DFT results

## Ni4Mg2AsP3 [No. 38]
PET-OMat-S (machine-learned potential) results
formation enthalpy: -0.48 eV atom⁻¹

## Zr3WC4 [No. 38]
HSE06 results
formation enthalpy: -0.15 eV atom⁻¹

## Cd2Li2Na2Se3S [No. 5]
r2SCAN results
formation enthalpy: -1.05 eV atom⁻¹

## BiMgSbF8 [No. 8]
rVV10 results
formation enthalpy: -2.81 eV atom⁻¹